Computed values

We ran r2SCAN+rVV10 on amorphous Si<sub>0.92</sub>B<sub>0.08</sub>O<sub>x</sub>N<sub>y</sub> (N/(N+O) = 0.59) (remark: a learned potential made the glass) and found that its longitudinal sound velocity is 8.76 km/s and its transverse sound velocity is 5.06 km/s.
We ran HSE on a potassium interstitial in amorphous Zr<sub>0.3333</sub>O<sub>0.6667</sub> (mean of the individual site values) (remark: this method failed its lab check; a learned potential made the glass; the carrier often lies away from the defect) and found that its (0/+) charge transition level above the VBM is 4.44 eV and its (0/+) charge transition level below the CBM is 0.77 eV.
We ran r2SCAN+rVV10 on amorphous SiO<sub>2</sub>-ZrO<sub>2</sub>-P<sub>2</sub>O<sub>5</sub> (23.7 mol% ZrO<sub>2</sub> and 3.1 mol% P<sub>2</sub>O<sub>5</sub>, balance SiO<sub>2</sub>) (remark: a learned potential made the glass; the cells have voids) and found that its high-frequency relative permittivity (ε<sub>∞</sub>) is 2.58 and its static permittivity ε<sub>s</sub> is 6.43.
We ran r2SCAN+rVV10 on amorphous Se<sub>79</sub>Ga<sub>13</sub>In<sub>8</sub> (remark: a learned potential made the glass) and found that its density is 4.654 g/cm³, its elastic modulus is 20.026 GPa, its average coordination number is 2.713, its avg. bond length is 2.480 Å and its formation energy per atom is -0.250 eV atom⁻¹.